Calculated properties

r²SCAN gives Na2Cu2SnS4 in C2/m a formation enthalpy of -0.73 eV per atom.
r²SCAN gives Sc5Pt2Au2 in Cmce a volume of 20.1 Å³ per atom.
r²SCAN gives Y3AgZn2 in P4/mmm a minimum Y–Zn interatomic distance of 3.07 Å and a minimum Y–Ag interatomic distance of 3.14 Å.
HSE06 gives ErBiW2O9 in Pnma (remark: 4f levels left out) a calculated E_gap of 4.19 eV.